First-principles data

barium oxide (100) [Fm-3m] on strontium orthotitanate (001) [I4/mmm] | r²SCAN+rVV10 | work of separation 1.40 J/m² | shortest distance across 2.58 Å | interface dipole -0.215 eV
Nb(110) on V2C(110) (ζ-Fe2N structure) | r²SCAN+rVV10 | work of separation 4.62 J/m² | work of adhesion (at most twice the metal's surface energy) 4.62 J/m² | contact angle 30.2 degrees | spacing 1.59 Å
platinum (110) [Fm-3m] on ZrPtGe (100) [Pnma], lattice match 4 | r²SCAN+rVV10 | work of separation 6.13 J/m² | shortest distance across 2.53 Å | contact potential 1.95 eV
lithium chloride (100) [Fm-3m]/copper(I) bromide (100) [F-43m] | r²SCAN+rVV10 with HSE06 band edges | valence offset (film less substrate) -2.59 eV | conduction offset (film less substrate) 3.12 eV
sodium bromide (100) [Fm-3m]/AlGaAs2 (001) [P-4m2] [zincblende (100)], lattice match 2 | r²SCAN+rVV10 with HSE06 band edges | valence offset (film less substrate) -2.37 eV | conduction offset (film less substrate) 1.21 eV
silver subfluoride (10-10) [P-3m1] on SrN6 (001) [Fddd] | r²SCAN+rVV10 (remark: this method failed a lab check: work of separation) | work of separation 0.793 J/m²
ErHf2Os3 (P4/mmm), (110) surface | DFT (r2SCAN) | work function 4.3 eV
copper(I) bromide (110) [F-43m]/copper gallium diselenide (101) [I-42d], lattice match 2 | r²SCAN+rVV10 with HSE06 band edges | valence offset (film less substrate) -0.0996 eV | conduction offset (film less substrate) 0.724 eV
film of platinum (111) [Fm-3m] on nickel tungstate (120) [P2/c] | r²SCAN+rVV10 with HSE06 band edges (remark: this method failed a lab check: a barrier's change between two metals on one substrate) | electron barrier 1.31 eV | hole barrier 2.58 eV
F-43m AlSb(111)B on R-3m GeSb2Te4(0001) | r²SCAN+rVV10 with HSE06 band edges | valence offset (film less substrate) 0.376 eV | conduction offset (film less substrate) 1.70 eV
tetragonal Th3GeO4 (P4/mmm) | DFT-PBEsol | formation energy -3.1 eV/atom
LiPb (11-20) [R-3m] on magnesium oxide (100) [Fm-3m] | r²SCAN+rVV10 | shortest distance across 2.03 Å | interface dipole 1.36 eV
cadmium oxide (100) [Fm-3m]/tin dioxide (100) [P42/mnm], lattice match 2 | r²SCAN+rVV10 with HSE06 band edges | valence offset (film less substrate) 1.43 eV | conduction offset (film less substrate) -0.546 eV
cadmium fluoride (110) [Fm-3m] on lanthanum tantalate (001) [P21/c], lattice match 2 | r²SCAN+rVV10 | work of separation 1.67 J/m² | shortest distance across 2.07 Å | interface dipole 0.210 eV
gallium oxide (10-11) [R-3c]/Bi2MoO6 (110) [Pca21] | r²SCAN+rVV10 with HSE06 band edges | valence offset (film less substrate) -1.24 eV | conduction offset (film less substrate) 0.352 eV
silver (110) [Fm-3m] on silver orthosilicate (111) [P42/n] | r²SCAN+rVV10 | shortest distance across 2.33 Å | interface dipole -1.24 eV
gallium arsenide (111)A [F-43m] on alumina (0001) [R-3c], lattice match 2 | r²SCAN+rVV10 | work of separation 0.974 J/m² | shortest distance across 2.17 Å | interface dipole 1.35 eV
titanium disilicide (001) [Fddd] on barium stannate (100) [Pm-3m], lattice match 3 | r²SCAN+rVV10 | shortest distance across 1.71 Å | interface dipole 0.101 eV
lead fluoride (110) [Fm-3m] on cuprous oxide (110) [Pn-3m] | r²SCAN+rVV10 | shortest distance across 1.85 Å | interface dipole -0.332 eV
HfMo2 (100) [Fd-3m] on PtAl (100) [P213] | r²SCAN+rVV10 | work of separation 3.64 J/m² | shortest distance across 2.58 Å | contact potential -0.913 eV
Ti2Ta4Ge2C3N (R-3m) | DFT (r2SCAN) | formation energy -0.8 eV/atom
strontium fluoride (111) [Fm-3m]/Li2CeP2 (0001) [P-3m1] | r²SCAN+rVV10 with HSE06 band edges | valence offset (film less substrate) -5.27 eV | conduction offset (film less substrate) 2.37 eV
alumina (01-12) [R-3c]/scandium tantalate (010) [P2/c] | r²SCAN+rVV10 with HSE06 band edges | valence offset (film less substrate) 0.535 eV | conduction offset (film less substrate) 2.94 eV
Th6In2O (Fm-3m) | DFT (r2SCAN) | mass that the first step takes up as Mg 0.7 %